Calculated properties

(11-20)-oriented MoCrCN surface (P3m1), film thickness 5.6 Å | vdW-DF-cx (remark: doubtful) | work function: 4.18 eV
GeSiO4 (P-421m), (100) surface, 8.6 Å film | rigid-ion Morse (force field) | surface energy: 1.86 J/m²